## SrLaGaO4 (I4mm), (100) surface, 9.6 Å film
hybrid DFT (HSE06) results
surface energy: 1.1 J/m²

## (10-10)-oriented Au1 Cu2 Hf3 Zn3 surface (P-62m), 12.0 Å thick film
DFT (r2SCAN) results
work function: 3.9 eV

## Co1 Fe2 Mn2 Ni11 (Pmmm), Cr-on-Fe substitution (Cr_Fe), site fraction 1/4
DFT-PBEsol results
density of states within about 0.4 eV of the Fermi level: 0.987 states/eV per atom
spin polarisation near the Fermi level: -0.05 %
net spin moment of the cell: 35.87 μB
largest spin moment on one atom: 3.101 μB

## C2 Nb1 Ta1 (P31m), neutral Nb interstitial (Nbᵢ), 36-atom supercell
DFT (LDA) results
density of states within about 0.4 eV of the Fermi level: 0.478 states/eV per atom

## BaPd2Au4 (I4/mmm), neutral Au-on-Ba antisite, 28-atom cell
DFT-PBEsol results
remark: doubtful
density of states within about 0.4 eV of the Fermi level: 0.451 states/eV per atom

## (100)-oriented Al1 Ga4 N3 P2 surface (C2), 11.5 Å thick film
PBEsol+D3 results
theoretical band gap: 0.5 eV

## Co5 Cu2 (C2/m)
vdW-DF-C09 results
density of states within about 0.4 eV of the Fermi level: 0.997 states/eV per atom
spin polarisation near the Fermi level: -55.80 %
largest spin moment on one atom: 1.521 μB

## (11-20)-oriented hexagonal gadolinium oxide surface (P-3m1), 5.6 Å thick film
HISS results
ionization potential: 4.8 eV